Simulation summary

With r2SCAN+SOC, we obtain for orthorhombic tungsten diphosphide (biaxially strained by -2% in the (001) plane) a density of states N(E) averaged over approximately E_F ± 0.2 eV of 0.153 states/eV per atom, a strain energy per atom of 15.95 meV per atom and an average of the two in-plane principal stresses (tension taken as positive) of -8.900 GPa.